| Compound | Symmetry | Method | Result |
|---|---|---|---|
| Ti3VC2Sb2 | P3m1 | r2SCAN | formation energy -0.7 eV per atom |
| Zr3Te2S4 | P-3m1 | HSE06+D3 | magnetic moment 0.0 μB per atom |